Task: estimate the HSE06 result for a slab model of the (001) surface of TiTaSn (thickness ~7 Å, Al replacing the outermost Sn atoms).
Answer: work function φ 4.69 eV

Q: What does GGA-PBEsol give for a (0 0 1)-oriented surface of PdAu2Cu2Zn2 in C2/m (18.8 Å thick)?
A: The work function φ is 4.69 eV.